First-principles data

1. MnHgBr2 (C2/m, no. 12): DFT-HSE06 computed energy band gap 2.70 eV